Computed values

With LDA, we obtain for nitrogen replacing oxygen (site 1 of 2) in K2Zn3O4 in C2/c (1 in every 16 substituted) (remark: doubtful: it includes the strain energy of another functional's geometry) a substitution energy of 4.55 eV. Calculations on zinc replacing platinum in Cr3Si-type Nb3Pt (1 in every 8 substituted) with SevenNet-l3i5 (machine-learned potential) yield a substitution energy of 1.54 eV. With r²SCAN, we obtain for Y substituting for Mg in chalcopyrite MgSiAs2 in I-42d (1 in 16) a substitution energy of 0.47 eV. Calculations on titanium replacing vanadium in NaCaVO4 in Cmcm (1 in every 4 substituted) with r²SCAN yield a substitution energy of 1.61 eV. With HSE06, we obtain for aluminum replacing tin (site 2 of 2) in ordered Sn0.25Si0.75 in P3m1 (1 in every 8 substituted) a substitution energy of -0.02 eV. With MACE-MPA-0 (machine-learned potential), we obtain for chromium replacing platinum (next to 5 Se and 1 Te) in ordered PtSe1.5Te0.5 in C2/m (1 in every 12 substituted) (remark: doubtful: it includes the strain energy of another functional's geometry) a substitution energy of -0.02 eV. Calculations on titanium replacing niobium (6-fold site) in LuAlNb2O8 in P1 (1 in every 6 substituted) with r²SCAN yield a substitution energy of 1.75 eV. With PBEsol, we obtain for bismuth replacing tellurium (site 2 of 3) in ordered CdSe0.25Te0.75 in Pc (1 in every 12 substituted) a substitution energy of 1.79 eV.